Simulation summary

crystal	system	method	remark	result
amorphous SiO2 surface at a coverage of 4.1 OH per nm²	O atom (in C2F3O2; bonded to C, and to Si of the surface) of the adsorbed product of the step OH* + CF3COOH → O2CCF3* + H2O, θ = 0.69 nm⁻²	HSE06 ΔSCF on r2SCAN+rVV10 geometries	its lab check passed, but had no case like this; one small patch, and a learned potential made the glass; the surface is metastable, as it has a lower form; the product may have lower forms	binding energy E_b of the oxygen 1s level with respect to the vacuum level of the surface without adsorbates (calibrated to one measured line) 539.82 eV; E_B(O 1s) − E_B(substrate O 1s) 1.65 eV
bare monoclinic-phase HfO2 (-111) substrate	surface O atom (bonded to 2 Hf, and to Si of the adsorbate; 0.1 Å above the adsorbate-free surface's top heavy atom) beside reacted SiH3(NiPr2) (split into C6H16NSi (on O) and H (on Hf)), θ = 0.76 nm⁻²	r2SCAN ΔSCF on r2SCAN+rVV10 geometries	its lab check passed, but had no case like this; other products may be lower	binding energy E_b of the oxygen 1s level with respect to the vacuum level of the surface without adsorbates (calibrated to one measured line) 536.52 eV; E_B(O 1s) − E_B(substrate O 1s) 1.03 eV; O 1s initial-state shift vs. the substrate line 0.42 eV; relaxation contribution to the O 1s chemical shift with respect to the substrate peak 0.61 eV
clean (0001)-oriented α-Al2O3 surface	surface O atom (bonded to H and 3 Al; donating an H bond to O; 0.1 Å below the adsorbate-free surface's top heavy atom) beside reacted hexafluoroacetylacetone (enol) (split into C5HF6O2 (on Al) and H (on O)), θ = 0.73 nm⁻²	PBEsol ΔSCF on r2SCAN+rVV10 geometries	its lab check passed, but had no case like this; other products may be lower	binding energy E_b of the oxygen 1s level with respect to the vacuum level of the surface without adsorbates (calibrated to one measured line) 538.13 eV; E_B(O 1s) − E_B(substrate O 1s) 2.67 eV